* ZrRu2 (space group P63/mmc), (20-21) surface: r2SCAN meta-GGA surface energy 2.57 J m-2
* LaAlO (space group P4/nmm), (100) surface: r2SCAN meta-GGA surface energy 0.26 J m-2
* La4Bi2Sb (space group I-42d), (312) surface: GGA-PBEsol surface energy 0.90 J m-2
* KFeAlH6 (space group C2/m), (010) surface, spin-paired calculation: r²SCAN+rVV10 surface energy 0.22 J m-2
* ScCuBe4 (space group Cmmm), (131) surface: GGA-PBEsol surface energy 2.29 J m-2
* ordered PtSe0.25S0.75 (space group P2), (110) surface: r2SCAN meta-GGA surface energy 1.04 J m-2
* Zn6Ga2Sb4Te5 (space group P21), (30-1) surface: r²SCAN+rVV10 surface energy 0.57 J m-2
* YB2C4 (space group Cmmm), (001) surface: r2SCAN meta-GGA surface energy 1.52 J m-2
* ZnSb2 (space group P41212), (111) surface: r²SCAN+rVV10 surface energy 0.57 J m-2
* Tl3PO4 (space group P63), (25-70) surface: r2SCAN meta-GGA surface energy 0.18 J m-2
* Cu7S3Cl4 (space group R3), (14-50) surface: r2SCAN meta-GGA surface energy 0.31 J m-2
* ThCuPSe (space group P3m1), (10-13) surface: r2SCAN meta-GGA (remark: may be polar) surface energy 0.55 J m-2
* LiCuSb (space group P63mc), (10-12) surface: r2SCAN meta-GGA surface energy 0.54 J m-2
* Lu3GeS2 (space group Immm), (001) surface: r2SCAN meta-GGA surface energy 1.11 J m-2
* ZrSnO4 (space group Cmmm), (100) surface: r2SCAN meta-GGA surface energy 1.31 J m-2
* ZnGa2GeN4 (space group Pmc21), (100) surface: r2SCAN meta-GGA surface energy 1.91 J m-2
* SrPd2Al2 (space group P4/nmm), (100) surface: r2SCAN meta-GGA surface energy 1.05 J m-2
* NOF3 (space group Cc), (110) surface: r²SCAN+rVV10 surface energy 0.09 J m-2
* Ti3V2Sn3 (space group P63/mcm), (0001) surface: r2SCAN meta-GGA surface energy 1.35 J m-2
* MgBr2·6H2O (space group C2/m), (001) surface: r²SCAN+rVV10 surface energy 0.23 J m-2
* ordered ZnSb0.5As0.5 (space group P212121), (111) surface: r²SCAN+rVV10 surface energy 0.60 J m-2
* Y8CoAl7W8O48 (space group P1), (111) surface, spin-paired calculation: r²SCAN+rVV10 surface energy 1.68 J m-2
* Cs2Li2TiO4 (space group P-1), (001) surface: r2SCAN meta-GGA surface energy 0.37 J m-2
* SrCd2Sb2 (space group Pnma), (001) surface: r²SCAN+rVV10 surface energy 0.55 J m-2
* LiCr(TeO3)2 (space group I-42d), (100) surface: r²SCAN+U surface energy 0.61 J m-2
* Ti7GeO16 (space group Pmmm), (110) surface: r2SCAN meta-GGA surface energy 0.95 J m-2
* ZnGaO(BO3) (space group Pnma), (001) surface: r2SCAN meta-GGA surface energy 1.01 J m-2
* Pb3SnGe4Te8 (space group Cm), (30-2) surface: r²SCAN+rVV10 surface energy 0.36 J m-2
* Pt8Te (space group I4/mmm), (310) surface: r²SCAN+rVV10 surface energy 1.43 J m-2
* Pb2S3 (space group C2/m), (20-3) surface: r²SCAN+rVV10 surface energy 0.32 J m-2
* Cd2ZnBe7Te10 (space group P-4m2), (100) surface: r²SCAN+rVV10 surface energy 0.48 J m-2
* In7AlSb8 (space group F-43m), (311) surface: r²SCAN+rVV10 surface energy 0.65 J m-2